[r2SCAN+rVV10] a free-standing (110) film of 16 cation layers cut from monoclinic (P21/c) Hf0.5Zr0.5O2, Hf and Zr in alternate planes, bare (remark: this method missed its lab check): percentage change from bulk in the separation of cation layers 13 and 14 (labelled from the surface whose vacuum level is higher) = -4.3 %, percentage change from bulk in the separation of cation layers 14 and 15 (labelled from the surface whose vacuum level is higher) = 7.0 %, percentage change from bulk in the separation of cation layers 15 and 16 (labelled from the surface whose vacuum level is higher) = -15.9 %